DFT results

Task: estimate the r²SCAN result for AgF₆GaSn (P3) (+3% biaxial strain in the (0001) plane, other dimensions held) (remark: without LO-TO splitting).
Answer: highest phonon wavenumber at q = 0 (without LO–TO splitting) 516 cm-1

Q: What does PBEsol give for Li2CuPS4 (I-4)?
A: The static εr is 8.2.

Task: estimate the r2SCAN+D3(BJ)-ATM result for GaInO₆SnSr (R3) (remark: doubtful).
Answer: harmonic mean of the directional hole effective masses 2.959 m_e

Task: estimate the PET-OMat-S (machine-learned potential) result for CsNa₂S₂SbSe₂ (Fmm2).
Answer: atomic volume 32.8 Å3/atom

Task: estimate the HSE06 result for Ge₃N₈SnZn₄ (P1).
Answer: formation energy from the elements -0.18 eV/atom

Q: What does r²SCAN give for Ni2CuIn (P4/mmm)?
A: The in-plane ρλ product is 20.36 10⁻¹⁶ Ω m² and the (ρλ)_c is 10.70 10⁻¹⁶ Ω m².

Q: What does r2SCAN+rVV10 give for V (Im-3m) (+1.5% uniaxial strain along [111])?
A: The theoretical band gap Eg is 0.00 eV.
In experiments on unstrained V (Im-3m), the band gap is 0 eV (a metal, no gap).

Q: What does PET-OMAD-S (machine-learned potential) give for BiCu₄Pd (F4̄3m)?
A: The bulk modulus is 128 GPa.